| compound | space group | case | functional | remark | result |
|---|---|---|---|---|---|
| Li₂GaPTe | - | (110) film, ~10 Å thick, indexed on the ordered crystal's axes, outermost Li replaced by Cu | DFT-PBE | doubtful | density of states N(E) averaged over approximately EF ± 0.2 eV 0.382 states/eV per atom |
| MgGeO₃ (magnesium metagermanate) | R32, No. 155 | neutral O vacancy (VO) (next to 2 Ge and 2 Mg), 40 atoms per supercell | DFT-PBEsol | - | average outward displacement of the defect's nearest neighbors -0.004 Å; maximum host-atom displacement Δr_max 0.190 Å |
| MgScAlO4 | R3m | Pb substituting for Al, 1 in 4 | DFT-PBEsol | doubtful: it includes the strain energy of another functional's geometry | ΔE_sub 7.64 eV |
| anticotunnite sodium sulfide(001) | - | slab thickness = 8.3 Å | DFT-PBEsol | - | computed band-gap energy 1.89 eV |
| GeSi₅N₈ | I4̄, No. 82 | O-for-N substitution (ON) (next to 1 Ge and 2 Si), substitution level 1/16 | DFT-PBEsol | - | total spin magnetic moment of the cell 0.999 μ_B; maximum local spin moment 0.331 μ_B |
| Zn6Te4SSe | P-4m2 | - | DFT (LDA) | - | average volume per atom 24.8 Å³/atom |
| InGaO₂ (indium gallium oxide) | - | sheet | DFT-PBE | - | density of states N(E) averaged over approximately EF ± 0.4 eV 0.122 states/eV per atom |
| GeBi₄Te₇ | P3̄m1, No. 164 | neutral Bi vacancy (VBi) (site 1 of 2), relative to the pure elements, supercell of 36 atoms | DFT (LDA) | doubtful: it includes the strain energy of another functional's geometry | ΔEf 3.11 eV |
| Na₂LiF₃ (sodium lithium fluoride) | P3̄m1, No. 164 | neutral Na vacancy (VNa), 24 atoms per supercell | SCAN | - | computed largest eigenvalue gap in the neighborhood of the Fermi level 7.460 eV; computed gap between the highest occupied and lowest unoccupied levels 0.000 eV |
| monoclinic indium niobate | - | Sn-for-Nb substitution (SnNb), substitution level 1/4 | DFT-r2SCAN | - | computed largest eigenvalue gap in the neighborhood of the Fermi level 3.719 eV; computed gap between the highest occupied and lowest unoccupied levels 0.000 eV |
| Na3AsSe3 | P213 | I substituting for Se, 1 in 12 | DFT-PBEsol | - | total spin magnetic moment of the cell 1 μ_B; maximum local spin moment 0.231 μ_B |
| Ga3PAsSb | Imm2 | (010) surface, 4.1 Å film | PET-OMAD-S (machine-learned potential) | - | γ_surf 0.54 J/m2 |
| PbSiGe₂(112̄0) | R3m, No. 160 | slab thickness = 4.2 Å | DFT-PBE | - | γ_surf 0.52 J/m2 |
| WHfSe₄ (tungsten hafnium selenide) | Cm, No. 8 | sheet, 2-layer | optB88-vdW | - | work function 5.81 eV |
| MoSSe | P-3m1 | sheet, 3 layers | DFT-r2SCAN | doubtful | ionization potential (IP) 4.77 eV |
| CdZn₂SSe₂(112̄0) | P3m1, No. 156 | slab thickness = 6.0 Å | DFT-PBEsol | - | mean nearest-neighbour distance 2.365 Å; distance between the top and bottom atomic planes of the slab 4.399 Å; closest atom–atom distance 2.245 Å |
| Zn₂SSe(010) | Pmc2₁, No. 26 | slab thickness = 6.7 Å | PBE+D3(BJ) | - | computed band-gap energy 1.92 eV |
| Cd3ZnSe4 | Pmm2 | - | PET-OMat-S+D3(BJ) (machine-learned potential) | - | bulk elastic modulus 52 GPa |
| ScN (scandium nitride) | I4/mmm, No. 139 | Ge-for-N substitution (GeN), -3% equibiaxial strain parallel to (001), Ge doping level 12.5% | DFT-PBE | - | cell parameter a 3.094 Å; lattice constant c 4.834 Å; ⟨dNN⟩ (dopant site, 6-fold coordination) 2.389 Å; volume change per atom 5.052 % |
| Ge₂Si | C2/m, No. 12 | - | DFT-PBEsol | - | average volume per atom 21.9 Å³/atom |
| Ti₂Ni₂SiGe | Pmn2₁, No. 31 | - | DFT (LDA) | - | average volume per atom 12.7 Å³/atom |
| Ge5Si | R3 | neutral Si vacancy (site 2 of 2), 24-atom cell | DFT-PBE | - | average outward displacement of the defect's nearest neighbors -0.303 Å; maximum host-atom displacement Δr_max 0.457 Å |
| C54 TiGe2 | Fddd | (001) surface, 4.4 Å film | PET-OMAD-S (machine-learned potential) | - | γ_surf 1.49 J/m2 |
| Mg₂Ge (magnesium germanide) | - | (111) film, roughly 11 Å in thickness, outermost Mg sites occupied by Sn | rSCAN | - | computed band-gap energy 0.00 eV |
| Pb₂ZrTiO₆ (PZT 50/50) | P4mm, No. 99 | - | DFT-PBEsol | - | average volume per atom 13.5 Å³/atom |
| FePt2Hg | P4/mmm | (110) surface, 4.1 Å film | DFT-r2SCAN | - | net magnetization 1.03 μB/atom |
| Co₂NiSi₆ (cobalt nickel silicide) | P3̄m1, No. 164 | (101̄0) surface plane, slab thickness = 13.2 Å | DFT-PBE | - | mean nearest-neighbour distance 2.293 Å; distance between the top and bottom atomic planes of the slab 11.96 Å; closest atom–atom distance 2.264 Å |
| Ni₆GeSi₅ | Pm, No. 6 | - | DFT-PBE | - | average distance from Ni to its 6 nearest neighbors 2.399 Å |
| InSbTeSe₂ | - | sheet | DFT-r2SCAN | doubtful | ionization potential (IP) 5.13 eV |
| rhombohedral antimony | - | - | DFT-PBEsol | doubtful | density of states N(E) averaged over approximately EF ± 0.2 eV 0.064 states/eV per atom |
| Li2MgMn3O8 | R-3m | neutral F interstitial, 28-atom cell | r2SCAN+rVV10 | - | total spin magnetic moment of the cell 17 μ_B; maximum local spin moment 2.540 μ_B |
| PtCu2 | P-3m1 | - | SevenNet-l3i5 (machine-learned potential) | - | average volume per atom 13.4 Å³/atom |